Simulation summary

| compound | case | method | remark | IR intensity per cell with the field normal to the surface [km/mol] |
|---|---|---|---|---|
| OH-terminated α-cristobalite SiO2(101) with 4.9 single Si-OH groups per nm² | band of the torsion of OH bonded to Si (mixed with the motion of the slab's own bonds; the highest in wavenumber of 3 such; one mode per cell) at the reacting site after the step Si-O-H* + HfCl4 → Si-O-HfCl3* + HCl (earlier: SiCl4 binds at O-H and loses Cl as HCl, then H2O replaces the grafted group's Cl with OH, releasing HCl (three times)), 1.6 nm² surface cell | r2SCAN+rVV10 | not checked against measurements; the product may have lower forms; less sure, as it couples to atoms that were held | 26 |